DFT results

Compound	Space group	System	Method	Remark	γ_surf [J/m^2]
ZrMoN	P4/nmm, No. 129	(100) facet, 4.8 Å slab	r²SCAN	-	3.12
HfN	P63/mmc, No. 194	(10-10) facet, 10.8 Å slab	r²SCAN	-	2.25
HfNb2VN4	P3m1, No. 156	(11-20) facet, 5.9 Å slab	HSE06	doubtful: it includes the strain energy of another functional's geometry	2.27
Fe5Pt2Pd2Ni	P4mm, No. 99	(110) facet, 5.6 Å slab	SevenNet-0 (machine-learned potential)	-	1.64
AgPS	Pnma	(100) surface, 17.7 Å film	MS-B86bl	doubtful: it includes the strain energy of another functional's geometry	0.09
FePt2	I41/amd, No. 141	(001) facet, 5.7 Å slab	MEAM (force field)	-	2.69
Cu2HfS3	C2/m, No. 12	(110) facet, 7.2 Å slab	PET-MAD-S 1.6+D3(BJ) (machine-learned potential)	-	0.81
Sc2In2GaN5	C2/m, No. 12	(100) facet, 13.8 Å slab	r2SCAN+rVV10	-	3.06